Calculated properties

Q: What does LDA give for NaGaSe₂ [Ibam, orthorhombic] (same cell size and shape as AgGaSe₂)?
A: The theoretical bandgap energy is 1.70 eV.

Q: What does r²SCAN+rVV10 give for SnSi4C [P3m1] (-3% biaxial strain in the (0001) plane)?
A: The average DOS within approximately ±0.4 eV of the Fermi level is 0.228 states/eV per atom, the E(ε) − E(0) is 15.70 meV atom⁻¹ and the mean in-plane stress σ∥ (positive = tensile) is -4.965 GPa.

Task: estimate the BEEF-vdW result for Cd3ZnS3Se [R3m].
Answer: average DOS within approximately ±0.2 eV of the Fermi level 0.096 states/eV per atom

Q: What does RPA@PBEsol give for HfMnPtRh [F-43m, cubic] (remark: doubtful: it includes the strain energy of another functional's geometry)?
A: The heat of formation is -0.76 eV atom⁻¹.

Q: What does r²SCAN0 give for LiCN [Pnma] (+3.6% shear strain between [001] and [010])?
A: The theoretical bandgap energy is 8.44 eV.

Q: What does MACE-MPA-0 (machine-learned potential) give for Pr₂SeH₄ [R-3m, rhombohedral]?
A: The volume per atom is 14.7 Å^3/atom.

Task: estimate the PET-OMAD-S (machine-learned potential) result for Ir₇Pb [Fm-3m, cubic].
Answer: bulk modulus K 346 GPa

Q: What does r²SCAN-L give for PtIrCu₂Al₂ [Fmm2, orthorhombic]?
A: The volume per atom is 14.8 Å^3/atom.